DFT results

Sc5N4 (R-3m) was studied in RPA@r2SCAN, where its E_f equals -1.8 eV per atom. BaAg2SiSTe3 (Cm, monoclinic) was studied in HSE06 (remark: without LO-TO splitting), where its maximum zone-center phonon frequency (no LO-TO splitting) equals 510 1/cm.